First-principles data

HSE run on rhombohedral ErCu3S3 [R-3, rhombohedral] finished: density = 6.13 g/cm³, energy above competing phases = -11 meV/atom; vs expt.: ErCu3S3 (trigonal, P-3): density = 6.2 g/cm³ (direct density measurement)
r2SCAN+rVV10 run on monoclinic Ge3As2P [C2/m, monoclinic] finished: density = 4.83 g/cm³, energy above competing phases = 1 meV/atom, cohesive energy = 3.68 eV/atom
r²SCAN run on orthorhombic Ti2AlGe3 [Amm2, orthorhombic] finished: density = 5.95 g/cm³, energy above competing phases = -7 meV/atom, cohesive energy = 4.57 eV/atom, states at Fermi level = 0.30 per eV per atom
r²SCAN run on rhombohedral CdIn4P4S [R3m, rhombohedral] finished: density = 4.70 g/cm³, energy above competing phases = 8 meV/atom, cohesive energy = 3.17 eV/atom
r²SCAN run on trigonal Hf20Ag3Sn12Bi [P-31m, trigonal] finished: density = 12.03 g/cm³, energy above competing phases = 17 meV/atom, cohesive energy = 5.32 eV/atom, states at Fermi level = 0.70 per eV per atom
r²SCAN run on HfMn2 [P63/mmc] finished: density = 10.10 g/cm³, energy above competing phases = 26 meV/atom, cohesive energy = 4.44 eV/atom, states at Fermi level = 0.69 per eV per atom
r2SCANh run on rhombohedral RbNdS2 [R-3m, rhombohedral] finished: density = 4.14 g/cm³, energy above competing phases = -174 meV/atom
r²SCAN run on LaRhSn [P-62m] finished: density = 8.66 g/cm³, energy above competing phases = -56 meV/atom, cohesive energy = 5.15 eV/atom, states at Fermi level = 0.83 per eV per atom
r²SCAN run on rhombohedral Hf3Ru4In [R-3m, rhombohedral] finished: density = 13.14 g/cm³, energy above competing phases = 0 meV/atom, cohesive energy = 6.55 eV/atom, states at Fermi level = 0.46 per eV per atom
r²SCAN run on hexagonal AlZr4N3 [P63/mmc, hexagonal], no spin finished: density = 6.34 g/cm³, cohesive energy = 6.67 eV/atom, states at Fermi level = 0.244 per eV per atom
r2SCAN+rVV10 run on hexagonal Ce2In [P63/mmc, hexagonal] finished: density = 7.44 g/cm³, energy above competing phases = 14 meV/atom, cohesive energy = 4.15 eV/atom
r2SCAN+rVV10 run on rhombohedral Sb2TeSe2 [R-3m, rhombohedral] finished: density = 6.07 g/cm³, energy above competing phases = 48 meV/atom, cohesive energy = 2.87 eV/atom
r2SCAN+rVV10 run on Ba2CuZn [P63/mmc] finished: density = 4.54 g/cm³, energy above competing phases = 15 meV/atom, cohesive energy = 2.66 eV/atom, states at Fermi level = 0.89 per eV per atom
r2SCAN+rVV10 run on orthorhombic RbCu2I3 [Cmcm, orthorhombic] finished: density = 4.92 g/cm³, energy above competing phases = 13 meV/atom, cohesive energy = 2.91 eV/atom
r2SCAN+rVV10 run on orthorhombic lithium indium sulfide (LiInS2) [Pna21, orthorhombic] finished: density = 3.42 g/cm³, energy above competing phases = -47 meV/atom, cohesive energy = 3.73 eV/atom; vs expt.: density = 3.54 g/cm³ (orthorhombic)
r2SCAN+rVV10 run on wurtzite-derived zinc silicon nitride finished: density = 4.94 g/cm³, energy above competing phases = -212 meV/atom, cohesive energy = 5.05 eV/atom
vdW-DF3-opt2 run on hexagonal GeSb4Te7 [P-3m1] finished: density = 6.39 g/cm³, energy above competing phases = 0 meV/atom; vs expt.: density = 6.503 g/cm³ (trigonal, calculated from lattice parameters)
r2SCAN+rVV10 run on RbZnBr3 [C2/c] finished: density = 4.04 g/cm³, energy above competing phases = 51 meV/atom, cohesive energy = 2.78 eV/atom
r2SCAN+rVV10 run on rhombohedral Pd8RuSe15 [R3, rhombohedral] finished: density = 7.51 g/cm³, energy above competing phases = 160 meV/atom, cohesive energy = 3.65 eV/atom, states at Fermi level = 0.54 per eV per atom
r²SCAN run on cubic Pa15SnN16 [Im-3m, cubic] finished: density = 12.97 g/cm³, energy above competing phases = 161 meV/atom, cohesive energy = 7.05 eV/atom, states at Fermi level = 0.56 per eV per atom
r2SCAN+rVV10 run on orthorhombic Sn3S [Pmm2, orthorhombic] finished: density = 6.08 g/cm³, energy above competing phases = 107 meV/atom, cohesive energy = 3.52 eV/atom, states at Fermi level = 0.34 per eV per atom
r²SCAN run on cubic DyPdBi [F-43m, cubic] finished: density = 10.71 g/cm³, energy above competing phases = -150 meV/atom
r²SCAN run on tetragonal GdZrSb [I4/mmm, tetragonal] finished: density = 7.92 g/cm³, energy above competing phases = 5 meV/atom, cohesive energy = 5.01 eV/atom, states at Fermi level = 0.84 per eV per atom
r2SCAN+rVV10 run on cubic AgIn31P32 [P-43m, cubic] finished: density = 4.76 g/cm³, energy above competing phases = 32 meV/atom, cohesive energy = 3.42 eV/atom, states at Fermi level = 0.25 per eV per atom
SCAN run on columbite-type magnesium metavanadate finished: density = 4.11 g/cm³
r²SCAN run on tetragonal Han purple (BaCuSi2O6) [I4/mmm, tetragonal] finished: density = 4.22 g/cm³, energy above competing phases = 7 meV/atom, cohesive energy = 5.92 eV/atom
r2SCAN+rVV10 run on monoclinic AgCdInPo3 [Cm, monoclinic] finished: density = 7.19 g/cm³, energy above competing phases = 49 meV/atom, cohesive energy = 2.59 eV/atom, states at Fermi level = 0.01 per eV per atom
GGA-PBEsol run on cubic Zr7Pd16InGa8 [Fm-3m, cubic] finished: density = 9.70 g/cm³, energy above competing phases = 68 meV/atom, states at Fermi level = 0.62 per eV per atom
r2SCAN+rVV10 run on monoclinic Ba2GeAs2 [P21/c, monoclinic] finished: density = 5.29 g/cm³, energy above competing phases = -23 meV/atom, cohesive energy = 4.04 eV/atom
r2SCAN+rVV10 run on Tm10S19 [P42/n] finished: density = 6.84 g/cm³, energy above competing phases = -14 meV/atom
r2SCAN+rVV10 run on L21 ScNi2Ga finished: density = 7.26 g/cm³, energy above competing phases = 22 meV/atom, cohesive energy = 4.84 eV/atom, states at Fermi level = 0.57 per eV per atom
optB86b-vdW run on ZrGe7F32 [I-43m] finished: density = 3.19 g/cm³, energy above competing phases = 30 meV/atom